| crystal | system | method | remark | result |
|---|---|---|---|---|
| the aqueous cleavage of the Si-Si bond of SiH(GeH3)2-SiH3 (a cluster model of SiGe) by HF2⁻ | 3 further explicit waters, etchant at 1 mol/L, associative path | PBE0-D3(BJ)/SMD//B3LYP-D4 | this method missed its lab check | Gibbs free energy of activation ΔG‡ at 25 °C for the greatest climb from the reactants or any previously reached minimum 126.5 kJ mol⁻¹; common logarithm of the transition-state theory (TST) rate per bond per second in 1 molar etchant at 25 °C -9.4 |
| aqueous cleavage of the Si-Si bond of Si(AsH2)(SiH3)(OH)-SiH3 (a cluster model of silicon with arsenic) by OH⁻ | plus 3 explicit H2O, etchant conc. 1 M, proceeding associatively | ωB97M-V/C-PCM//B3LYP-D4 | this method missed its lab check | Gibbs free energy of activation ΔG‡ at 25 °C for the greatest climb from the reactants or any previously reached minimum 49.5 kJ mol⁻¹; common logarithm of the transition-state theory (TST) rate per bond per second in 1 molar etchant at 25 °C 4.1 |
| the aqueous cleavage of the Si-O bond of Si(CH3)3-OSi(OH)3 (a cluster model of a silylated oxide or low-k film) by OH⁻ with N(CH3)4⁺ | 3 further explicit waters, etchant at 1 mol/L, its parts already together, associative path | PBE0-D3(BJ)/SMD//B3LYP-D4 | this method missed its lab check | Gibbs free energy of activation ΔG‡ at 25 °C for the greatest climb from the reactants or any previously reached minimum 92.0 kJ mol⁻¹; log10 of the Eyring rate constant per bond (s⁻¹) at 25 °C and 1 M preassociated etchant -3.3 |
| the aqueous cleavage of the Si-C bond of Si(OH)3-CH3 (a cluster model of a low-k organosilicate) by HF | 3 further explicit waters, etchant at 1 mol/L, an alternative to the lowest path found, associative path | r2SCAN-D4/SMD//B3LYP-D4 | this method missed its lab check | Gibbs free energy of activation ΔG‡ at 25 °C for the greatest climb from the reactants or any previously reached minimum 152.7 kJ mol⁻¹ |
| aqueous cleavage of the Si-Si bond of SiH-Si under the dimer of a nine-atom cage cut from Si(100) and capped with H (a cluster model of silicon) by water | in neat water with 3 additional explicit waters, direct route without adduct formation | ωB97M-V/C-PCM//B3LYP-D4 | this method missed its lab check | Gibbs free energy of activation ΔG‡ at 25 °C for the greatest climb from the reactants or any previously reached minimum 142.0 kJ mol⁻¹; log10 of the per-bond transition state theory rate in s⁻¹ at 25 °C in pure H2O -12.1 |
| aqueous etch step in which H3PO4 breaks the Si-O bond of the Ga-silicate cluster Si(OH)3-OGa(OH)2(H2O) | with 3 extra explicit water molecules and 1 M etchant, via an associative route other than the lowest route identified | LC-ωPBE-D3(BJ)/SMD//B3LYP-D4 | this method missed its lab check; the metal has fewer neighbors than in many solids, so may react far more easily than its film; the metal may hold too few waters; forms with a further bridge, which can be much lower, were left out | Gibbs free energy of activation ΔG‡ at 25 °C for the greatest climb from the reactants or any previously reached minimum 57.8 kJ mol⁻¹ |
| Si–N bond cleavage in Si(NH2)2F-N(SiH3)2 (silicon nitride cluster model) via acid hydrolysis with aqueous H3O⁺ | plus 3 explicit H2O, etchant conc. 1 M, proceeding associatively | PBE0-D3(BJ)/SMD//B3LYP-D4 | this method missed its lab check; probably overstates the barrier, as another protonated group would leave first; ωB97M-V's Si-N barriers are far below those from measured etch rates | Gibbs free energy of activation ΔG‡ at 25 °C for the greatest climb from the reactants or any previously reached minimum 45.1 kJ mol⁻¹; common logarithm of the transition-state theory (TST) rate per bond per second in 1 molar etchant at 25 °C 4.9 |
| aqueous oxidation of the Si-H bond of Si(NH2)3-H (a cluster model of hydrogen-rich nitride or polysilazane) by H2O2 | extra explicit H2O: 3, etchant: 1 mol/L, path: alternative to lowest found, mechanism: multistep oxidation | PBE0-D3(BJ)/SMD//B3LYP-D4 | this method missed its lab check; the vibrations don't confirm a saddle | Gibbs free energy of activation ΔG‡ at 25 °C for the greatest climb from the reactants or any previously reached minimum 61.0 kJ mol⁻¹ |
| the aqueous cleavage of the Si-H bond of Si(OSiH3)3-H (a cluster model of silicon's native oxide) by H2F3⁻ | 3 further explicit waters, etchant at 1 mol/L, associative path | ωB97M-V/SMD//B3LYP-D4 | this method missed its lab check; B3LYP-D4 and ωB97M-V disagree, so the saddle may be misplaced | Gibbs free energy of activation ΔG‡ at 25 °C for the greatest climb from the reactants or any previously reached minimum 76.6 kJ mol⁻¹; common logarithm of the transition-state theory (TST) rate per bond per second in 1 molar etchant at 25 °C -0.6; Eyring log(k2/M⁻¹ s⁻¹) per bond at 25 °C and infinite dilution -0.6 |
| silicon nitride wet-etch step in which water, aided by H3PO4, cleaves the Si-N bond of the model cluster Si(NH2)2F-NHSiH3 in aqueous solution | with 3 extra explicit water molecules and 1 M etchant, via an associative route other than the lowest route identified | r2SCAN-D4/SMD//B3LYP-D4 | this method missed its lab check; ωB97M-V's Si-N barriers are far below those from measured etch rates | Gibbs free energy of activation ΔG‡ at 25 °C for the greatest climb from the reactants or any previously reached minimum 93.2 kJ mol⁻¹ |
| Ta–O bond-breaking reaction of the Ta2O5 model cluster TaO(OH)2-OTaO(OH)2 with HO2⁻ (O–O bond retained) in water | microsolvated by 3 extra waters, 1 mol/L etchant, metal binds the entering ligand first | LC-ωPBE-D3(BJ)/SMD//B3LYP-D4 | this method missed its lab check; rough, as its top isn't a saddle; the metal has fewer neighbors than in many solids, so may react far more easily than its film; the metal may hold too few waters; ωB97M-V's barriers on metals are below measured ones; forms with a further bridge, which can be much lower, were left out | ΔG‡(25 °C, largest rise from reactants or any earlier minimum, incl. off-path) 63.1 kJ mol⁻¹; common logarithm of the transition-state theory (TST) rate per bond per second in 1 molar etchant at 25 °C 1.7 |
| HF2⁻-induced splitting of Si(OH)3-OSiH3 (SiO2 model cluster) at its Si–O bond under aqueous conditions | plus 3 explicit H2O, etchant conc. 1 M, proceeding associatively | DLPNO-CCSD(T)/CBS//B3LYP-D4 plus ωB97M-V/SMD solvation | this method missed its lab check | Gibbs free energy of activation ΔG‡ at 25 °C for the greatest climb from the reactants or any previously reached minimum 54.0 kJ mol⁻¹; common logarithm of the transition-state theory (TST) rate per bond per second in 1 molar etchant at 25 °C 3.3 |
| the aqueous oxidation of the Ga-As bond of Ga(OH)2(H2O)-AsH2 (a cluster model of GaAs) by H2O2 with H3O⁺ | 3 further explicit waters, etchant at 1 mol/L, its parts already together, an alternative to the lowest path found, one-step oxidation | LC-ωPBE-D3(BJ)/SMD//B3LYP-D4 | this method missed its lab check; a closed shell was kept, though an open one is lower; the metal has fewer neighbors than in many solids, so may react far more easily than its film; the metal may hold too few waters; ωB97M-V's barriers on metals are below measured ones | Gibbs free energy of activation ΔG‡ at 25 °C for the greatest climb from the reactants or any previously reached minimum 153.5 kJ mol⁻¹ |
| the aqueous oxidation of the Ge-Si bond of GeH-Si at a corner of a ten-atom cage cut from silicon and capped with H, as on a (111) face, with Si elsewhere (a cluster model of SiGe) by peracetic acid | 3 further explicit waters, etchant at 1 mol/L, multistep oxidation | PBE0-D3(BJ)/SMD//B3LYP-D4 | this method missed its lab check; ωB97M-V's barriers for Ge and SiGe are far above those from measured etch rates | Gibbs free energy of activation ΔG‡ at 25 °C for the greatest climb from the reactants or any previously reached minimum 99.9 kJ mol⁻¹; common logarithm of the transition-state theory (TST) rate per bond per second in 1 molar etchant at 25 °C -4.7 |
| aqueous cleavage of the Si-Si bond of Si(SiH3)(PH2)(OH)-SiH3 (a cluster model of silicon with phosphorus) by HF | plus 3 explicit H2O, etchant conc. 1 M, proceeding associatively | ωB97M-V/SMD//B3LYP-D4 | this method missed its lab check | Gibbs free energy of activation ΔG‡ at 25 °C for the greatest climb from the reactants or any previously reached minimum 92.8 kJ mol⁻¹; common logarithm of the transition-state theory (TST) rate per bond per second in 1 molar etchant at 25 °C -3.5; Eyring log(k2/M⁻¹ s⁻¹) per bond at 25 °C and infinite dilution -3.5 |
| the aqueous oxidation of the Si-Ge bond of SiH(OH)2-GeH3 (a cluster model of SiGe) by H2O2 | 3 further explicit waters, etchant at 1 mol/L, an alternative to the lowest path found, multistep oxidation | LC-ωPBE-D3(BJ)/SMD//B3LYP-D4 | this method missed its lab check; ωB97M-V's barriers for Ge and SiGe are far above those from measured etch rates | Gibbs free energy of activation ΔG‡ at 25 °C for the greatest climb from the reactants or any previously reached minimum 141.5 kJ mol⁻¹ |